## H$_{3}$PO$_{4}$-assisted hydrolysis of the Si–O bond in Si(CH$_{3}$)$_{3}$-OH (a low-k organosilicate cluster model) in aqueous solution, 1 M etchant, 3 more waters treated explicitly, associative channel
r2SCAN-D4/SMD//B3LYP-D4 results
remark: this method missed its lab check
largest free energy barrier at 25 °C measured from the reactants or any preceding minimum: 78.6 kJ mol⁻¹
log10 of the per-bond transition state theory rate in s⁻¹ at 25 °C in 1 M etchant: -1.0

## the aqueous cleavage of the Si-O bond of Si(OH)F2-OSiH3 (a cluster model of SiO2) by H3PO4, no further explicit waters, etchant at 1 mol/L, associative path
PBE0-D3(BJ)/SMD//B3LYP-D4 results
remark: this method missed its lab check
largest free energy barrier at 25 °C measured from the reactants or any preceding minimum: 53.9 kJ mol⁻¹
log10 of the per-bond transition state theory rate in s⁻¹ at 25 °C in 1 M etchant: 3.3

## Si-B bond breaking in the B-doped Si model anion SiH$_{2}$(OH)-BH$_{3}$⁻ by NH$_{2}$O⁻ in aqueous solution, direct reaction in 1 M etchant without forming an adduct, 3 extra explicit solvent waters
ωB97M-V/SMD//B3LYP-D4 results
remark: this method missed its lab check; continuum solvation is poor at so high a charge
largest free energy barrier at 25 °C measured from the reactants or any preceding minimum: 127.7 kJ mol⁻¹
log10 of the per-bond transition state theory rate in s⁻¹ at 25 °C in 1 M etchant: -9.6
decimal logarithm of the second-order Eyring rate coefficient per bond in dm³ mol⁻¹ s⁻¹ at 25 °C and infinite dilution: -9.6

## the aqueous oxidation of the Si-H bond of Si-H on the dimer of a nine-atom cage cut from Si(100) and capped with H (a cluster model of silicon) by H2O2 with HCl, 3 further explicit waters, etchant at 1 mol/L, its parts already together, one-step oxidation
r2SCAN-D4/SMD//B3LYP-D4 results
remark: this method missed its lab check
largest free energy barrier at 25 °C measured from the reactants or any preceding minimum: 79.2 kJ mol⁻¹
base-10 logarithm of the per-bond Eyring rate in s⁻¹ at 25 °C and a pre-associated etchant concentration of 1 mol L⁻¹: -1.1